DFT results

We ran r2SCAN+rVV10 on Cu3Rb4Cl10 (I4/mmm) and found that its volume is 24.0 A^3/atom.